## TMS-capped α-cristobalite SiO₂(101) (2.4 OTMS/nm², 2.4 OH/nm²), etch step (*O)Si(CH3)3 + HF(g) + H2O(g) → (*O)SiF(CH3)2 + CH4(g) + H2O(g) (HF replacing CH3, with H2O as the proton's relay), simulation cell with a 1.63 nm² cross-section parallel to the surface
r2SCAN+rVV10 results
Si-F distance at the transition state (a bond that the reaction forms): 1.81 Å
O-H distance at the transition state (a bond that the reaction forms): 1.00 Å
C-H distance at the transition state (a bond that the reaction forms): 1.40 Å
F-H distance at the transition state (a bond that the reaction breaks): 1.63 Å
O-H distance at the transition state (a bond that the reaction breaks): 1.23 Å
Si-C distance at the transition state (a bond that the reaction breaks): 2.01 Å

## the aqueous cleavage of the Si-Si bond of SiH(OH)-Si on an edge of a ten-atom cage cut from silicon and capped with H, as on a (100) face (a cluster model of silicon) by F⁻, 3 further explicit waters, etchant at 1 mol/L, associative path
PBE0-D3(BJ)/SMD//B3LYP-D4 results
remark: this method missed its lab check
Gibbs energy barrier at 25 °C (largest rise from the reactants or any minimum reached first): 57.1 kJ/mol
log10 of the Eyring rate per bond in s⁻¹ (25 °C, 1 mol/L of etchant): 2.8

## otherwise H-covered Si(001)-2×1, reaction C2H2(g) → C2H2* (addition to dangling bonds; one C atom bonds to each site) at the two atoms of one dimer (bare Ge and bare Ge), 2.36 nm² cell
transition-state theory on rev-vdW-DF2//r2SCAN+rVV10 results
remark: r2SCAN+rVV10 missed its lab check on barriers
log10 of the rate of crossing the barrier in s⁻¹ (from the gas at 1 Torr, per free site, 400 °C): 4.1
log10 of the rate of crossing the barrier in s⁻¹ (from the gas at 1 Torr, per free site, 600 °C): 3.9
log10 of the rate of crossing the barrier in s⁻¹ (from the gas at 1 Torr, per free site, 800 °C): 3.7
log10 of the rate of crossing the barrier in s⁻¹ (from the gas at 1 Torr, per free site, 1000 °C): 3.7
log10 of the rate constant of crossing the barrier in s⁻¹ (from the adsorbed state, 400 °C): 10.3
log10 of the rate constant of crossing the barrier in s⁻¹ (from the adsorbed state, 600 °C): 10.7

## excess Co atom dissolved in methylated organosilicate (SiCOH), one –CH3 per Si, averaged over the lowest-energy site in each cell
DD-PBE0 on r2SCAN geometries results
remark: not checked against measurements; the glass is a bond-switching model; this method may prefer other sites
transition level above valence band (+1/0): 5.92 eV
transition level above valence band (0/-1): 7.09 eV